{"compound": "OH-terminated α-cristobalite SiO2(101) with 4.9 single Si-OH groups per nm²", "system": "band of the Si-O stretch of OH bonded to Si (2 modes per cell) at the reacting site before the step O-Ru(C5H5)* + H2O → O-Ru(OH)* + CpH (earlier: RuCp2 binds at O-H and loses Cp as CpH), slab model with a cell area of 1.6 nm²", "method": "DFT-PBEsol", "remark": "such values missed their lab check in r2SCAN+rVV10", "harmonic freq. (intensity-weighted avg.) [cm-1]": 905}